{"formula": "bare Mo(110)", "case": "band of the antisymmetric deformation of CH3 bonded to N (2 modes per cell) at the reacting site after the step NMe2* → NMe* + CH3* (earlier: NMe2 is adsorbed alone), 1.1 nm² cell", "xc": "r2SCAN+rVV10", "remark": "such values missed their lab check in r2SCAN+rVV10; the product may have lower forms", "harmonic wavenumber of the band's lowest mode [cm-1]": 1458, "harmonic wavenumber of the band's highest mode [cm-1]": 1464}
{"formula": "amorphous oxide of In and Ga in the atomic ratio 2:1", "case": "H atom (of a hydroxyl; nearest O at 0.990 and 2.58 Å; its O has Ga at 2.09 Å (which has 6 O), In at 2.14 Å (4 O), In at 2.26 Å (6 O); H at 1.44 Å) at two interstitial H from a split H2 (charge 0; as one H on metal and a hydroxyl; the metals nearest to either H are In at 1.8 Å, Ga at 2.6 Å, In at 2.7 Å, In at 2.7 Å and In at 2.8 Å)", "xc": "HSE06 on r2SCAN geometries", "remark": "such values missed their lab check, which had only other elements; a learned potential made the glass", "quadrupole coupling C_Q of ²H [MHz]": 0.228, "field-gradient asymmetry η": 0.01}
{"formula": "La/H co-doped HfO2 (antipolar o-phase, Pbca, 3.12% La on cation sites, 1.56% H on anion sites)", "case": "stress-free, one quasi-random Hf31LaO63H cell", "xc": "HSE06 on r2SCAN+rVV10 geometries", "remark": "not checked against measurements", "highest filled level relative to the polar Pca21 phase's (aligned at the anions) [eV]": -0.06, "lowest empty level relative to the polar Pca21 phase's (aligned at the anions) [eV]": -0.11}
{"formula": "rock salt AlN with C on 4.17% of the anion sites and O on 4.17% of the anion sites", "case": "stress-free, Al48C2N44O2 cell", "xc": "LDA", "remark": "not checked against measurements", "lattice constant a [Å]": 4.021}
{"formula": "H-substituted rutile GeO2 (P42/mnm) ([H] = 7.5×10²⁰ cm⁻³, 1.04% of O sites)", "case": "periodic array of neutral dopants, at the undoped r2SCAN lattice, no spin-orbit coupling", "xc": "LAK on r2SCAN geometries", "remark": "not checked against measurements", "spectral weight kept by the unfolded band (at the Fermi surface) [%]": 67, "share of the band on H (at the Fermi surface) [%]": 0.5, "share of the band on the replaced atom before doping (at the Fermi surface) [%]": 0.4}
{"formula": "CoCp(CO)2 adsorbed on GaN(0001), with OH on three in four of the top Ga atoms and H2O on the rest", "case": "coverage 0.95 per nm², intact", "xc": "r2SCAN+rVV10", "remark": "the slab has an unscreened polarization field; the surface is metastable, as it has a lower form", "deformation energy of the surface [eV]": 0.04, "deformation energy of the adsorbate [eV]": 0.00, "interaction energy of the deformed adsorbate and surface [eV]": -0.68, "nonlocal dispersion term of the adsorption energy [eV]": -0.37}
{"formula": "post-reactive complex for Ta(CH3)3Cl2 + AlCl3 → Ta(CH3)2Cl3 + Al(CH3)Cl2 (ligand exchange, gas phase)", "case": "singlet", "xc": "PW6B95-D3(BJ)//ωB97X-D3(BJ)", "remark": "not checked against measurements", "enthalpy at 298 K relative to the separated reactants [kJ/mol]": -86.2}
{"formula": "anatase titanium dioxide", "case": "Ni dopant on a Ti site, net spin 1 μB at charge -1 and 2 μB at charge -2", "xc": "HSE06 + one-dimensional multiphonon theory", "remark": "a lower electronic state was found; other routes probably dominate; depends on where the coupling is taken; such values missed their lab check badly, and real capture can be far faster", "direct multiphonon capture cross-section at 300 K (electron capture at charge -1) [cm²]": 3e-19, "direct multiphonon capture cross-section at 150 K (electron capture at charge -1) [cm²]": 1.7e-19, "direct multiphonon capture cross-section at 450 K (electron capture at charge -1) [cm²]": 5.2e-19, "direct multiphonon capture coefficient at 300 K (electron capture at charge -1) [cm³/s]": 3.8e-12, "activation energy of the capture cross-section near 300 K (electron capture at charge -1) [eV]": 0.03}